Simulation summary

Al2Pd3Y (P6/mmm) by PET-OMat-S (machine-learned potential) => elastic stiffness c44 49.07 GPa, Voigt-Reuss-Hill Poisson ratio ν_VRH 0.302, aggregate compressional wave velocity VP 5.099 km s⁻¹, polycrystalline shear wave velocity 2.714 km s⁻¹, elastic Debye temperature θD 346.1 K
ordered Mg0.2Zn0.8S0.2Te0.8 (I-4) by MACE-MPA-0 (machine-learned potential) => elastic stiffness c44 27.34 GPa, Voigt-Reuss-Hill Poisson ratio ν_VRH 0.312, aggregate compressional wave velocity VP 3.858 km s⁻¹, polycrystalline shear wave velocity 2.015 km s⁻¹, elastic Debye temperature θD 219.7 K
Cd6S3Se2Te (P31m) by PET-OMat-S (machine-learned potential) => elastic stiffness c44 13.08 GPa, Voigt-Reuss-Hill Poisson ratio ν_VRH 0.351, aggregate compressional wave velocity VP 3.628 km s⁻¹, polycrystalline shear wave velocity 1.738 km s⁻¹, elastic Debye temperature θD 189.5 K
ordered BaW0.5Mo0.5O4 (I-4) by GGA-PBEsol => elastic stiffness c44 27.30 GPa, Voigt-Reuss-Hill Poisson ratio ν_VRH 0.323, aggregate compressional wave velocity VP 4.100 km s⁻¹, polycrystalline shear wave velocity 2.095 km s⁻¹, elastic Debye temperature θD 275.0 K
Al2CuTi (P4/mmm) by PET-OMat-S (machine-learned potential) => elastic stiffness c44 89.55 GPa, Voigt-Reuss-Hill Poisson ratio ν_VRH 0.243, aggregate compressional wave velocity VP 6.676 km s⁻¹, polycrystalline shear wave velocity 3.888 km s⁻¹, elastic Debye temperature θD 524.1 K
HgSrSi (P63/mmc) by GGA-PBEsol => elastic stiffness c44 30.36 GPa, Voigt-Reuss-Hill Poisson ratio ν_VRH 0.234, aggregate compressional wave velocity VP 3.753 km s⁻¹, polycrystalline shear wave velocity 2.210 km s⁻¹, elastic Debye temperature θD 248.1 K
MgSrSb (I4/mmm) by HSE => elastic stiffness c44 24.39 GPa, Voigt-Reuss-Hill Poisson ratio ν_VRH 0.218, aggregate compressional wave velocity VP 4.225 km s⁻¹, polycrystalline shear wave velocity 2.538 km s⁻¹, elastic Debye temperature θD 270.1 K
PtAlPb (F-43m) by GGA-PBEsol => elastic stiffness c44 20.21 GPa, Voigt-Reuss-Hill Poisson ratio ν_VRH 0.396, aggregate compressional wave velocity VP 3.485 km s⁻¹, polycrystalline shear wave velocity 1.444 km s⁻¹, elastic Debye temperature θD 176.4 K